Computed values

- amorphous SiO2 with 4.1 OH per nm², reaction [C4H11O2Si]* + Mo(CO)6 → [C4H11O2Si]Mo(CO)5* + CO at a full inhibitor layer of butyltrihydroxysilane (bound by Si(nBu)(OH)3 + H* → SiC4H11O2* + H2O; 2.8 per nm²), 1.45 nm² cell: r²SCAN+rVV10 (remark: not checked against measurements; one patch of a glass that a learned potential made; the separated products may be too high; the slab has a lower form) reaction energy (from the separated reactants to the separated products) 0.41 eV
- cubic diamond (C), B_{C}–N_{C} pair, energetically preferred configuration in each charge state: DD-r²SCAN lowest principal value of the elastic dipole (positive if it expands the crystal) (charge -1, Fermi level at the valence band top) 1.5 eV, middle principal value of the elastic dipole (positive if it expands the crystal) (charge -1, Fermi level at the valence band top) 1.6 eV, highest principal value of the elastic dipole (positive if it expands the crystal) (charge -1, Fermi level at the valence band top) 24.8 eV
- oxidative addition reaction Mo(CO)₅ + SiH₄ → MoH(SiH₃)(CO)₅ in the gas phase: ωB97M-V//ωB97X-D3(BJ) Eckart tunneling factor at the highest transition state (100 °C) 1, Eckart tunneling factor at the highest transition state (200 °C) 1, Eckart tunneling factor at the highest transition state (300 °C) 1, Eckart tunneling factor at the highest transition state (400 °C) 1
- interstitial H near the interface of amorphous HfO2 on amorphous SiO2, 3.8 Å into the amorphous HfO2 from interface 1, bonded to 1 O at charge +1, bonded to 3 Hf at charge -1: DFT-HSE06 (remark: one site in one model; a metastable level; this method missed its lab check) transition level above valence band of amorphous HfO2 (0/-1) 1.85 eV, transition level below conduction band of amorphous HfO2 (0/-1) 3.70 eV, transition level above valence band of amorphous SiO2 (0/-1) 2.62 eV, transition level below conduction band of amorphous SiO2 (0/-1) 4.85 eV
- third intermediate in the aqueous cleavage of the Si-N bond of Si(NH2)2F-NHSiH3 (a cluster model of silicon nitride) by HF, 4 further explicit waters, etchant at 1 mol/L, associative path; at this point: adduct: ωB97M-V/SMD//B3LYP-D4 Si-N Wiberg bond order (bond to the leaving group) 0.65, intrinsic atomic orbital charge on the central Si 1.84 e, intrinsic atomic orbital charge on the leaving N -1.20 e, Si-O Wiberg bond order (new bond) 0.55
- amorphous Ga-Zn oxide (Ga:Zn = 1:2), Ga atom (bonded to 4 O; 3.44 Å from the defect) at an O vacancy holding one H (charge -1; as H on metal; the missing O was bonded to 2 Ga and 2 Zn; nearest metals Ga at 1.8 Å, Zn at 2.6 Å, Zn at 2.8 Å, Zn at 3.3 Å and Zn at 3.4 Å): DFT-r2SCAN (remark: such values missed their lab check; a learned potential made the glass; metals trap two of the electrons, and in HSE06 such forms are almost never as stable as charge +1; includes a lasting rearrangement of the glass) quadrupole coupling C_Q of ⁷¹Ga 28.5 MHz, field-gradient asymmetry η 0.69
- rutile TiO₂ with 2 Ti replaced by Y and 1 oxygen vacancy in a supercell of 8 formula units, (110) film, -2% biaxial misfit strain, most stable of the configurations tested, P1 phase, ideal rutile frame with a ≤ b: DFT (LDA) (remark: not checked against measurements; for one orientation of the dopants) lattice constant a 4.707 Å, lattice constant b 4.735 Å, lattice constant c 3.043 Å, volume per formula unit 33.56 Å³, largest deviation of a cell angle from 90° 8.3 degrees
- step in which adsorbed CH₂CHCH and adsorbed O react to give adsorbed CH₂CHC and adsorbed OH on Ru(0001): rev-vdW-DF2 C-H distance in the transition state (breaking bond) 1.50 Å, H-O distance in the transition state (forming bond) 1.26 Å, magnitude of the transition state's imaginary frequency (rigid slab) 1582 cm-1, net Bader charge on the adsorbate in the transition state -1.25 e, zero-point correction to the forward barrier -0.12 eV
- W(110) under 1.5% of biaxial tension: DFT-PBEsol work function 4.9 eV
- InGaZnO₄ (amorphous, quench rate = 270 K/ps), Zn atom (bonded to 4 O; to 3 O without the defect; 3.82 Å from the defect) at interstitial H (charge -1; as H on metal; nearest metals Zn at 1.6 Å, Zn at 1.8 Å, In at 2.7 Å, Zn at 3.2 Å and Zn at 3.6 Å): DFT-r2SCAN (remark: such values missed their lab check; a learned potential made the glass; the structure isn't a minimum in HSE06; usually not the lowest form at this charge) quadrupole coupling C_Q of ⁶⁷Zn 46.5 MHz, field-gradient asymmetry η 0.25
- surface reaction CH₃N(CH₂)CH₂_ads → CH₃N(CH)CH₂_ads + H_ads on RhAl(110), Al/Rh termination: rev-vdW-DF2 (remark: this method missed its lab check) activation barrier from the adsorbed reactant 0.86 eV
- isolated platinum adatom at a B step on Pt(111): RPBE (remark: the program warned about an electronic state) energy at the step's foot relative to the terrace -0.665 eV
- substitutional W at a lattice site 4.6 Å below the stepped Ir(211) surface: rev-vdW-DF2 (remark: this method missed its lab check on pure metals) substitution energy (W taken from solid W, Ir returned to solid Ir) -1.08 eV
- Si(100)-(2×1), with one H on each dimer atom versus methylated amorphous SiO2 (a model of SiOCH), with 2.8 Si-CH3 and 1.4 OH per nm², initial uptake of Si2Cl6 with no inhibitor, precursor at 10 Pa: transition-state theory on HSE06-D3(BJ)//r²SCAN+rVV10 (no better than guessing on published processes) (remark: r2SCAN+rVV10 missed its lab check on sticking probabilities; first steps on ideal surfaces, not a film's selectivity; one patch of a glass that a learned potential made; the limits are for a further step that takes 1 s or no time; the slab may have a lower form; this approach missed its lab check on selectivity) lower limit of log10 of the uptake rate on H-terminated Si over that on SiOCH (250 °C) -8.2, lower limit of log10 of the uptake rate on H-terminated Si over that on SiOCH (400 °C) -6.1, lower limit of log10 of the uptake rate on H-terminated Si over that on SiOCH (550 °C) -4.7, upper limit of log10 of the uptake rate on H-terminated Si over that on SiOCH (250 °C) -5.1, upper limit of log10 of the uptake rate on H-terminated Si over that on SiOCH (400 °C) -3.7, upper limit of log10 of the uptake rate on H-terminated Si over that on SiOCH (550 °C) -2.7
- Cu(111) surface, no adsorbates or surface termination groups, reaction MoCl5 → MoCl4* + Cl* (dissociative adsorption), cell cross-section 0.88 nm² parallel to the surface: rev-vdW-DF2//r²SCAN+rVV10 (remark: not checked against measurements) adsorption energy before reaction (negative if bound) -2.62 eV, reaction energy (from the separated reactants to the product) -2.80 eV, reaction energy (from the separated reactants to the product, at the best site found) -2.87 eV
- chlorine-covered silicon (110) surface, reaction SiH2(g) + Cl* → SiH2Cl* (insertion in a surface bond) at a surface Si atom, cell cross-section 1.25 nm² parallel to the surface: transition-state theory on r²SCAN+rVV10 (remark: not checked against measurements; includes the strain of a crowded layer) log10 of the rate constant of crossing the barrier in s⁻¹ (from the adsorbed state, 400 °C) 8.1, log10 of the rate constant of crossing the barrier in s⁻¹ (from the adsorbed state, 600 °C) 8.8, log10 of the rate constant of crossing the barrier in s⁻¹ (from the adsorbed state, 800 °C) 9.3, log10 of the rate constant of crossing the barrier in s⁻¹ (from the adsorbed state, 1000 °C) 9.6
- NiAl [#221], ledge along [010] on the (100) surface terminated by the Al layer, unreconstructed, one layer high, from the vicinal (201) surface with terraces 5.7 Å wide, second lowest-energy edge termination in PBEsol at midway chemical potentials, whose least coordinated atom is Al with 6 neighbours, with 0.5 more Al atoms per period than the crystal and its terraces would have, for the Ni atom with 12 neighbours within 2.98 Å: DFT-PBEsol outward displacement from the bulk site (normal to the vicinal surface) 0.09 Å, mean change in its bond lengths from the bulk 1.0 %, centre of its occupied d states (relative to the Fermi level) -2.31 eV
- amorphous 3:1:2 indium-gallium-zinc oxide, Ga atom (bonded to 4 O; 3.08 Å from the defect) at interstitial H (charge +1; as a hydroxyl; nearest metals Zn at 2.5 Å, Ga at 2.5 Å, In at 2.6 Å, In at 2.8 Å and In at 2.9 Å): DFT-r2SCAN (remark: not checked against measurements; a learned potential made the glass; without the cell's charged background, about 0.2 eV higher per unit of positive charge; with the core hole its sign may differ) initial-state Ga 1s binding-energy shift (relative to its element's mean in the defect-free film) 0.17 eV, initial-state Ga 1s binding-energy shift (relative to the same atom without the defect) -0.14 eV
- Si-N cleavage reaction in the SiN_x wet etch by aqueous HCl (model cluster Si(OH)₃-NH₂), associative reaction path, 1 M etchant as a preformed complex, 3 added explicit waters: r²SCAN-D4/SMD//B3LYP-D4 (remark: this method missed its lab check; ωB97M-V's Si-N barriers are far below those from measured etch rates) Gibbs energy barrier at 25 °C (largest rise from the reactants or any minimum reached first) 53.1 kJ/mol, log10 of the Eyring rate per bond in s⁻¹ (25 °C, 1 mol/L of preassociated etchant) 3.5
- P-doped Si₃Ge (P-4m2, 2.08% of Ge sites substituted, 2.5×10²⁰ cm⁻³), chemically ordered alloy, periodic neutral impurities, r2SCAN lattice of the undoped host, spin-orbit coupling neglected: LAK on r²SCAN geometries (remark: not checked against measurements; the sampled k-points may miss some valleys) Fermi level above the conduction band edge (undoped host with as many electrons in jellium) 0.225 eV
- bixbyite In₂O₃, Pb_{In}, charge +1, on the In site with 6 O at 2.13 to 2.23 Å, atom: O with 1 Pb at 2.14 Å and 3 In at 2.21 to 2.26 Å, 2.1 Å from the defect: DFT-r2SCAN Bader charge of O (ground state) -1.22 e, change in the Bader charge of O (from the perfect crystal) 0.07 e
- single Mo atom on Se-deficient freestanding monolayer 1T-HfSe₂, with a closest pair of Se atoms removed from the top and bottom surfaces: rev-vdW-DF2 on r²SCAN+rVV10 geometries (remark: the same calculation in r2SCAN+rVV10 missed its lab check; may not be converged; includes a lasting relaxation of the sheet; the empty opening is metastable) energy relative to the free atom (at the transition state for passing through) -3.38 eV, energy relative to an adatom on the pristine sheet (at the transition state for passing through) 0.51 eV
- monoclinic ZrO₂ [#14], P_{O}, substitutional on Wyckoff letter e (multiplicity 4), CN(Zr) = 3, CN(O) = 1, overall mean neighbour distance 2.21 Å: DD-RSH-CAM (remark: this method missed its lab check) transition level above valence band (+3/+1) 3.75 eV, transition level below conduction band (+3/+1) 2.54 eV, transition level above valence band (+1/-1) 4.23 eV, transition level below conduction band (+1/-1) 2.06 eV
- aqueous-phase oxidation of InCl₂(H₂O)-NH₂ (a model cluster for InN) with H₂O₂ at the In-N bond, 3 additional explicit water molecules, 1 M etchant, stepwise oxidation: ωB97M-V/C-PCM//B3LYP-D4 (remark: this method missed its lab check; includes the metal's uptake of water; the metal may hold too few waters) Gibbs energy of the reactant complex relative to the separated reactants (25 °C) 3.2 kJ/mol, Gibbs energy of the intermediate relative to the separated reactants (with the bond whole and a new group other than water on the metal, 25 °C) -17.8 kJ/mol, Gibbs energy of the product complex relative to the separated reactants (25 °C) -109.2 kJ/mol
- interstitial O in amorphous In-Ga-Zn oxide (In:Ga:Zn = 4:1:1), at a site where it rests at charge 0 as a peroxide ion, with O bonded to In at 2.15 Å, In at 2.37 Å, and O bonded to In at 2.15 Å, In at 2.28 Å, In at 2.38 Å, Fermi level at the conduction band minimum, against ½O2: DD-PBE0 (remark: a learned potential made the glass; not checked against measurements, and a related check on crystals missed; one site in one model) formation energy (charge 0) 0.82 eV, formation energy (charge -2) -0.67 eV
- D022 Al₃Ti, Al3Ti-type structure: r²SCAN + Boltzmann transport (remark: this method missed its lab check) phonon-limited resistivity at 295 K (along a) 9.16 μΩ cm, phonon-limited resistivity at 295 K (along c) 9.94 μΩ cm, phonon-limited resistivity at 295 K (averaged over directions) 9.41 μΩ cm
- SiHMe3 adsorbed on bare α-Al2O3(0001), coverage 0.73 × 10¹⁴ cm⁻², molecular state: r²SCAN+rVV10 (remark: at best metastable, as a reacted form is lower in r2SCAN+rVV10) net Bader charge on the adsorbate 0.01 e, vacuum level shift on adsorption -0.57 eV
- Rh [#225], [100] tensile test under a steady hydrostatic tensile preload of 2 GPa, otherwise free to deform, stress and strain zeroed after preloading: DFT-r2SCAN (remark: run without spin, though a magnetic state lies lower at the highest stress; past the first instability in r2SCAN) transverse strain (perpendicular to the load and to [010], at 12.5% tensile strain) -3.0 %, transverse strain (perpendicular to the load and to [010], at 15% tensile strain) -3.5 %, transverse strain (perpendicular to the load and to [010], at 17.5% tensile strain) -4.1 %, transverse strain (perpendicular to the load and to [010], at 20% tensile strain) -4.7 %, transverse strain (perpendicular to the load and to [010], at 22.5% tensile strain) -5.1 %, transverse strain (perpendicular to the load and to [010], at 25% tensile strain) -5.5 %
- non-crystalline In-Zn oxide of metal composition In:Zn = 1:1, In atom (bonded to 5 O at 2.03 to 2.28 Å), defect-free quenched configuration #1: LAK on r²SCAN geometries (remark: such values missed their lab check, which had only other elements; a learned potential made the glass; the sign means little, as η is near 1) quadrupole coupling C_Q of ¹¹⁵In -245 MHz
- beta-SiC, Rh_{C}, charge state +1, free-carrier scattering neglected: PBEsol (partly with r²SCAN force constants) + T-matrix and Boltzmann transport (remark: the same calculation in r2SCAN missed its lab check on dopants that give free carriers; the defect's scattering is probably a little low; may not be converged in the phonon mesh; rough, as it's largely extrapolated to long waves; from a small supercell, whose images affect the defect strongly) lattice thermal conductivity at 300 K (1e21 defects/cm³) 54.9 W/(m K)
- Sc-doped wurtzite AlN with Sc on 41.7% of cation sites, confined to alternate (0001) planes, Al₂₈Sc₂₀N₄₈ cell at its equilibrium lattice parameters: DFT-r2SCAN lattice constant a 3.288 Å, lattice constant c 5.123 Å
- Cu(CH3C(O)CHC(CH2)O) adsorbed on Al-terminated θ-CuAl2(001): rev-vdW-DF2 Cu-O bond length within the adsorbate 2.16 Å